Simulation summary

fluorinated monoclinic HfO2(-111), with 18.3 F per nm², Cl atom (bonded to Si, and to Hf of the surface) of intact adsorbed SiMe3Cl, coverage 0.76 per nm² by r2SCAN on r2SCAN+rVV10 geometries (remark: the surface is metastable, as it has a lower form; a bond of the surface opens) -> atoms-in-molecules (AIM) charge on Cl in the ground state -0.72 e, Cl Bader charge (core-hole state, incl. hole charge) 0.00 e, number of electrons gained by the adsorbate on core-hole formation from Bader analysis, which overestimates the charge transfer 0.14
Ru(0001), with a quarter layer of O in hcp hollows (2×2), Cl atom (bonded to Si, and to Ru of the surface; Cl-Si 2.39 Å, Cl-surface Ru 2.41 Å; one of 2 alike) of intact adsorbed Si2Cl6, coverage 0.99 per nm² by r2SCAN on r2SCAN+rVV10 geometries (remark: at best metastable, as a reacted form is lower) -> atoms-in-molecules (AIM) charge on Cl in the ground state -0.58 e, Cl Bader charge (core-hole state, incl. hole charge) -0.03 e, number of electrons gained by the adsorbate on core-hole formation from Bader analysis, which overestimates the charge transfer 0.60
F-terminated Si(111) (one F per top-layer Si atom), Cl atom (in Cl3Hf; bonded to Hf; one of 3 alike) of reacted HfCl4 (split into Cl3FHf (with F from the slab, on F) and Cl (on Si)), adsorbed at an areal density of 0.87/nm² by r2SCAN on r2SCAN+rVV10 geometries (remark: an idealized termination; other products may be lower) -> atoms-in-molecules (AIM) charge on Cl in the ground state -0.57 e, Cl Bader charge (core-hole state, incl. hole charge) 0.13 e, number of electrons gained by the adsorbate on core-hole formation from Bader analysis, which overestimates the charge transfer 0.14
bare Mo(110), Cl atom (bonded to 3 Mo of the surface) of the adsorbed product of the step MoOCl4 → MoOCl3* + Cl*, coverage 0.89 per nm² by r2SCAN on r2SCAN+rVV10 geometries (remark: the product may have lower forms) -> atoms-in-molecules (AIM) charge on Cl in the ground state -0.61 e, Cl Bader charge (core-hole state, incl. hole charge) -0.10 e, number of electrons gained by the adsorbate on core-hole formation from Bader analysis, which overestimates the charge transfer 0.57
pristine TiN(100), Cl atom (bonded to Si) of intact adsorbed Si2Cl6, adsorbed at an areal density of 0.86/nm² by r2SCAN on r2SCAN+rVV10 geometries (remark: partly dissociated, with a bond stretched by over 18%; a charge-transfer final state, so the main line may lie higher) -> Cl Bader charge (core-hole state, incl. hole charge) -0.05 e, number of electrons gained by the adsorbate on core-hole formation from Bader analysis, which overestimates the charge transfer 0.64
(101) face of alpha-cristobalite SiO2 carrying 4.9 hydroxyls per square nanometre as single silanols, Cl atom (in Cl3H2MoN; bonded to Mo; one of 2 alike) of the adsorbed product of the step O-MoCl4* + NH3 → O-MoCl3(NH2)* + HCl (earlier: MoCl5 binds at O-H and loses Cl as HCl), adsorbed at an areal density of 0.61/nm² by r2SCAN on r2SCAN+rVV10 geometries (remark: the product may have lower forms) -> atoms-in-molecules (AIM) charge on Cl in the ground state -0.47 e, Cl Bader charge (core-hole state, incl. hole charge) 0.11 e, number of electrons gained by the adsorbate on core-hole formation from Bader analysis, which overestimates the charge transfer 0.17